Calculated properties

Formula & Symmetry & Functional & Calculated band gap [eV] \\
\hline
ScGaAlN$_{3}$ & P$\bar{3}$m1, No. 164 & LDA & 0.59 \\
Cu$_{3}$AuAg$_{8}$ & C2/m, No. 12 & LDA (VWN) & 0.00 \\